DFT results

Ge4Se3S (space group No. 2), point defect Se_Ge, atomic position 2i: 0.24, 0.62, 0.62 / r²SCAN+rVV10 with HSE06 band edges (remark: further charges may be stable) / ZPL energy for electron capture by the 0 charge state 0.77 eV / structural relaxation energy after a defect of charge 0 captures an electron 0.45 eV / mean energy of the phonons coupled to electron capture by a center of charge 0 16 meV / lower limit on the Huang–Rhys factor for electron capture by a center of charge 0 28.5 / classical electron capture barrier ΔE_b (initial charge 0) 0.06 eV
β-silicon nitride, point defect Mg_i / r²SCAN with HSE06 band edges (remark: further charges may be stable) / zero-phonon line for hole capture in charge state +1 4.30 eV / reorganization energy for hole capture by the q = +1 defect 0.76 eV / ⟨ħω⟩ (h⁺ capture, initial q = +1) 73 meV / lower bound on the electron–phonon coupling strength (Huang–Rhys S) for hole capture at defect charge +1 10.3 / classical activation energy for non-radiative capture of a hole by the defect with charge +1 4.14 eV / luminescence peak if a centre of charge +1 captures a hole radiatively 3.54 eV
HfZr3O8 (space group No. 121), point defect Al_Hf / r²SCAN with HSE06 band edges / ZPL energy for electron capture by the 0 charge state 4.83 eV / structural relaxation energy after a defect of charge 0 captures an electron 1.78 eV / mean energy of the phonons coupled to electron capture by a center of charge 0 50 meV / lower limit on the Huang–Rhys factor for electron capture by a center of charge 0 35.4 / classical electron capture barrier ΔE_b (initial charge 0) 1.30 eV / emission peak energy for radiative electron capture in charge state 0 3.04 eV
SrSi7N10 (space group Pc), C on N's site, site 2a at 0.63 0.13 0.3 / r²SCAN with HSE06 band edges / ZPL energy for electron capture by the 0 charge state 3.54 eV / structural relaxation energy after a defect of charge 0 captures an electron 1.21 eV / mean energy of the phonons coupled to electron capture by a center of charge 0 75 meV / lower limit on the Huang–Rhys factor for electron capture by a center of charge 0 16.1 / classical electron capture barrier ΔE_b (initial charge 0) 1.13 eV / emission peak energy for radiative electron capture in charge state 0 2.34 eV
Sr2GeSe4 (space group No. 40), point defect V_Se, Wyckoff site 8c, atomic coordinates 0.06, 0.28, 0.14 / r²SCAN+rVV10 with HSE06 band edges (remark: further charges may be stable) / ZPL energy for electron capture by the +1 charge state 1.83 eV / structural relaxation energy after a defect of charge +1 captures an electron 0.78 eV / mean energy of the phonons coupled to electron capture by a center of charge +1 23 meV / lower limit on the Huang–Rhys factor for electron capture by a center of charge +1 34.0 / classical electron capture barrier ΔE_b (initial charge +1) 0.35 eV / emission peak energy for radiative electron capture in charge state +1 1.05 eV
monoclinic gallium(III) oxide, point defect Ce_Ga, atomic position 4i: 0.34, 0, 0.19 / DD-RSH-CAM (remark: further charges may be stable) / zero-phonon line for hole capture in charge state 0 4.25 eV / reorganization energy for hole capture by the q = 0 defect 1.26 eV / ⟨ħω⟩ (h⁺ capture, initial q = 0) 75 meV / lower bound on the electron–phonon coupling strength (Huang–Rhys S) for hole capture at defect charge 0 16.8 / classical activation energy for non-radiative capture of a hole by the defect with charge 0 1.78 eV / luminescence peak if a centre of charge 0 captures a hole radiatively 2.99 eV
rhombohedral BiAlO3 (space group No. 161), point defect Sn_Bi / r²SCAN with HSE06 band edges / zero-phonon line for hole capture in charge state -1 2.23 eV / reorganization energy for hole capture by the q = -1 defect 1.03 eV / ⟨ħω⟩ (h⁺ capture, initial q = -1) 48 meV / lower bound on the electron–phonon coupling strength (Huang–Rhys S) for hole capture at defect charge -1 21.6 / classical activation energy for non-radiative capture of a hole by the defect with charge -1 0.35 eV / luminescence peak if a centre of charge -1 captures a hole radiatively 1.20 eV
pyrite-type MgSe2, point defect Br_Se / r²SCAN with HSE06 band edges / zero-phonon line for hole capture in charge state -1 1.38 eV / reorganization energy for hole capture by the q = -1 defect 0.42 eV / ⟨ħω⟩ (h⁺ capture, initial q = -1) 25 meV / lower bound on the electron–phonon coupling strength (Huang–Rhys S) for hole capture at defect charge -1 16.7 / classical activation energy for non-radiative capture of a hole by the defect with charge -1 0.55 eV / luminescence peak if a centre of charge -1 captures a hole radiatively 0.96 eV
PbSnTe2 (space group No. 166), point defect V_Te / r²SCAN+rVV10 with HSE06 band edges (remark: further charges may be stable) / ZPL energy for electron capture by the +1 charge state 0.35 eV / structural relaxation energy after a defect of charge +1 captures an electron 0.27 eV / mean energy of the phonons coupled to electron capture by a center of charge +1 8 meV / lower limit on the Huang–Rhys factor for electron capture by a center of charge +1 32.6 / classical electron capture barrier ΔE_b (initial charge +1) 0.01 eV
AgCoO2 (silver cobalt oxide) (space group No. 194), point defect Co_i / r²SCAN with HSE06 band edges / ZPL energy for electron capture by the +1 charge state 1.46 eV / structural relaxation energy after a defect of charge +1 captures an electron 0.05 eV / emission peak energy for radiative electron capture in charge state +1 1.41 eV / full width at half maximum of the emission band at room temperature for electron capture at charge +1 0.11 eV
CuAu-I GaAlAs2, point defect V_As / DFT-HSE06 / zero-phonon line for hole capture in charge state 0 1.12 eV / reorganization energy for hole capture by the q = 0 defect 0.42 eV / ⟨ħω⟩ (h⁺ capture, initial q = 0) 21 meV / lower bound on the electron–phonon coupling strength (Huang–Rhys S) for hole capture at defect charge 0 20.1 / classical activation energy for non-radiative capture of a hole by the defect with charge 0 0.29 eV / luminescence peak if a centre of charge 0 captures a hole radiatively 0.70 eV
ZnAu2F8 (space group No. 14), point defect Li_Zn / r²SCAN with HSE06 band edges (remark: further charges may be stable) / ZPL energy for electron capture by the 0 charge state 2.43 eV / structural relaxation energy after a defect of charge 0 captures an electron 0.71 eV / mean energy of the phonons coupled to electron capture by a center of charge 0 57 meV / lower limit on the Huang–Rhys factor for electron capture by a center of charge 0 12.3 / classical electron capture barrier ΔE_b (initial charge 0) 1.06 eV / emission peak energy for radiative electron capture in charge state 0 1.73 eV
Ba3TiS5 (space group No. 140), point defect V_Ti / r²SCAN+rVV10 with HSE06 band edges (remark: further charges may be stable) / ZPL energy for electron capture by the -1 charge state 1.22 eV / structural relaxation energy after a defect of charge -1 captures an electron 0.81 eV / mean energy of the phonons coupled to electron capture by a center of charge -1 24 meV / lower limit on the Huang–Rhys factor for electron capture by a center of charge -1 33.8 / classical electron capture barrier ΔE_b (initial charge -1) 0.05 eV
AgMg2GaTe4 (space group No. 121), point defect F_Te / r²SCAN+rVV10 with HSE06 band edges (remark: further charges may be stable) / zero-phonon line for hole capture in charge state -1 1.18 eV / reorganization energy for hole capture by the q = -1 defect 0.68 eV / ⟨ħω⟩ (h⁺ capture, initial q = -1) 12 meV / lower bound on the electron–phonon coupling strength (Huang–Rhys S) for hole capture at defect charge -1 57.9 / classical activation energy for non-radiative capture of a hole by the defect with charge -1 0.09 eV / luminescence peak if a centre of charge -1 captures a hole radiatively 0.50 eV
CaGeO3 wollastonite (space group P-1), Sb on Ge's site, site 2i at 0.23 0.11 0.32 / DFT-HSE06 / zero-phonon line for hole capture in charge state 0 3.26 eV / reorganization energy for hole capture by the q = 0 defect 1.87 eV / ⟨ħω⟩ (h⁺ capture, initial q = 0) 52 meV / lower bound on the electron–phonon coupling strength (Huang–Rhys S) for hole capture at defect charge 0 36.1 / classical activation energy for non-radiative capture of a hole by the defect with charge 0 0.26 eV / luminescence peak if a centre of charge 0 captures a hole radiatively 1.40 eV
CuAu-ordered Ga2SbAs, point defect As_Ga / r²SCAN+rVV10 with HSE06 band edges (remark: further charges may be stable) / ZPL energy for electron capture by the +1 charge state 0.40 eV / structural relaxation energy after a defect of charge +1 captures an electron 0.17 eV / mean energy of the phonons coupled to electron capture by a center of charge +1 18 meV / lower limit on the Huang–Rhys factor for electron capture by a center of charge +1 9.4 / classical electron capture barrier ΔE_b (initial charge +1) 0.08 eV / emission peak energy for radiative electron capture in charge state +1 0.23 eV